As measured, Lu2O3 (Ia-3) has a formation enthalpy of -452.8 kcal/mol (298 K, combustion calorimetry). With DFT (PBE), we obtain for Lu2O3 (space group Pmma) a ΔHf of -3.42 eV/atom.

With HSE06 hybrid DFT, we obtain for Rb3PdH3 (space group P4/mbm) a magnetization M of 0.00 μ_B/atom.